Computed values

G0W0@r2SCAN (with r2SCAN's spin-orbit coupling added) gives Y2Hf2O7 pyrochlore a calculated minimum direct gap minus fundamental gap from G0W0 with spin-orbit coupling of 0.00 eV.
G0W0@r2SCAN (with r2SCAN's spin-orbit coupling added) gives 2H-WS2 in P63/mmc a calculated minimum direct gap minus fundamental gap from G0W0 with spin-orbit coupling of 0.56 eV.
G0W0@r2SCAN (with r2SCAN's spin-orbit coupling added) predicts that NaGaTe2 in I4/mcm has a calculated minimum direct gap minus fundamental gap from G0W0 with spin-orbit coupling of 0.30 eV.
G0W0@r2SCAN (with r2SCAN's spin-orbit coupling added) predicts that chalcopyrite ZnGeP2 in I-42d has a calculated minimum direct gap minus fundamental gap from G0W0 with spin-orbit coupling of 0.11 eV.